Computed values

Within r2SCAN, potassium nickel arsenide (KNi2As2) (space group C2/m) is found to have an atomic volume of 21 Å³/atom.
Within PBE, H–Si–CH2–Si–SH dimers at +1% strain is found to have an energy cost of strain and steric crowding of 0.29 eV per dimer and an ionization potential of 4.46 eV.
Within VASP (PBEsol with hybrid band edges), SnSe, doped with 10^19.83 cm⁻³ Na, grown at 700 °C with anion share 1 is found to have a log10 hole carrier concentration (cm-3) of 19.94, an acceptor level above the valence band maximum of 0.00163 eV, a log10(compensating charge concentration [cm^-3]) of 16.23, a log10 of the solubility limit in cm⁻³ of 20.44 and a supersaturation in energy terms of -0.259 eV.
Within HSE06, baddeleyite-type ScOF is found to have a calculated direct gap Eg^dir of 6.55 eV.
Within PBE perturbation theory with r²SCAN-D4 force constants, Be ZIF with Br at position 2 and N at 4 and 5 is found to have a low-frequency dielectric constant of 2.21.
Within r2SCAN, lead bismuth fluoride (Pb3BiF9) (space group Pm-3m) is found to have an E_f of -2.5 eV/atom.
Within r2SCAN, Sc2Ni2Sn (space group P4/mbm) is found to have a total magnetic moment per atom of 0.0 μB/atom.
Within r²SCAN+rVV10, Ca3La8N9H2(010) (space group C2/m) is found to have a WF of 2.3 eV.
Within r2SCAN, vanadium tungsten silicide (V7W3Si6) (space group P-62m) is found to have an E_f of -0.5 eV/atom.
0.23% Zr-doped Cu with 60 nm grains and Σ5(310) GBs was studied in PBE, where its Ea for metal self-diffusion in the solute-decorated GB equals 1.36 eV and its ΔE_seg equals -1.80 eV.
InSnO3F (space group P42/m) was studied in r2SCAN, where its E_f equals -2.1 eV/atom.
PdAsTe (space group P213) was studied in r2SCAN, where its atomic volume equals 22 Å³/atom.
Within r²SCAN+rVV10, Ca3PI3 (space group Pm-3m) is found to have an E_f of -1.6 eV/atom.
Within r2SCAN, PrTiGe (space group P4/nmm) is found to have a mass density of 6.26 g/cc and a density of states at the Fermi level of 0.64 per eV per atom.
Sc–VO pair (threefold O site) in HfO2 at Δμ(O) = −3 eV was studied in VASP (HSE06 single points, Freysoldt), where its thermal trap depth of the first electron equals 1.75 eV, its E_relax for the first trapped electron equals 1.19 eV, its effective correlation energy U equals 0.645 eV and its EB equals 0.917 eV.
strontium aluminum selenide (SrAl2Se4) (space group Cccm) was studied in r2SCAN, where its atomic volume equals 27 Å³/atom.